Simulation summary

1. C2N2O6S2 [#15], under an applied pressure of 4.5 GPa: HISS calculated E_gap 6.0 eV
2. Al2As3B4PSb2 [#8], uniaxial [010] strain of +3%: DFT-PBEsol calculated E_gap 0.2 eV
3. Co2PdFe4 [I4mm], -1.6% biaxial strain in the (110) plane: PBEsol+DMFT calculated E_gap 0.0 eV
4. HfRb4Se4 [#121]: MGGAC calculated E_gap 3.3 eV
5. C10H24Cu2N4O8 [P-1], at 1 GPa: HSE06+D3(BJ) (remark: not the ground state) calculated E_gap 3.3 eV
6. Nb5AlC2 [P-6m2]: DFT-HSE06 calculated E_gap 0.0 eV
7. F [Fmmm], at 4 GPa: PBEsol+D3(BJ) calculated E_gap 2.3 eV
8. BaO8Se2Sr [#164]: DD-r2SCANH calculated E_gap 8.3 eV
9. C5H5Cl3Ti [#11], under an applied pressure of 1.5 GPa: mTASK calculated E_gap 3.5 eV
10. BIn3Sb4 [#166], under an applied pressure of 6 GPa: DFT-HSE06 calculated E_gap 0.0 eV
11. orthorhombic Bi2Se3 [Pnma], +1.5% shear strain between [010] and [001]: DFT-r2SCAN calculated E_gap 1.3 eV; vs expt.: unstrained Bi2Se3 (tetradymite type, R-3m): band gap 0.28 eV
12. CuMn2Ni2Pd [#139], I4/mmm configuration, 56% heteroatomic pairs: PBEsol+DMFT calculated E_gap 0.0 eV
13. C4H5ClN2O4 [#14], under an applied pressure of 6 GPa: revPBE0 calculated E_gap 5.6 eV
14. Ga4Al4P5As3 [Pmm2], at 2 GPa: BLYP calculated E_gap 1.5 eV
15. AlCu3Ni3Rh [#160]: DFT-HSE06 calculated E_gap 0.0 eV
16. SeSnTeZn [#38]: LDA (VWN) calculated E_gap 0.0 eV
17. CO2 [#60], under an applied pressure of 4.5 GPa: DD-r2SCANH calculated E_gap 11.6 eV
18. Al3Te4 [#12], keeping the Sc3Te4 lattice: DFT (LDA) calculated E_gap 0.0 eV
19. Cd2PSb3Sn2 [#5], (001) plane strained biaxially by -2.4%: DFT-HSE06 calculated E_gap 0.3 eV
20. anatase TiO2 [I41/amd]: HSE06+D3(BJ) calculated E_gap 3.6 eV; vs expt.: band gap 3.15 eV (anatase)
21. Ni6SnSr2 [#12], uniaxial [100] strain of -1%: DFT-r2SCAN calculated E_gap 0.0 eV
22. AgCNO [#160]: DFT-PBEsol calculated E_gap 1.7 eV
23. FeGaO4 [#109], (001) plane strained biaxially by -1.6%: HSE12s calculated E_gap 0.2 eV
24. GeSe2Sn [#11]: r2SCAN0 calculated E_gap 1.7 eV